Simulation summary

According to r2SCAN+rVV10, Na$_2$CuAuO$_4$ (space group P2/c, #13) has an average volume per atom of 12 A^3/atom.
According to r2SCAN, UOs (space group Pmma, #51) has an average volume per atom of 18 A^3/atom.